NaCdI3 [R-3, #148] by DFT (r2SCAN) => mean atomic volume 36.8 Å^3/atom
Ag2B [P6_3/mmc, #194] by SCAN (remark: doubtful: it includes the strain energy of another functional's geometry) => enthalpy of formation 0.76 eV/atom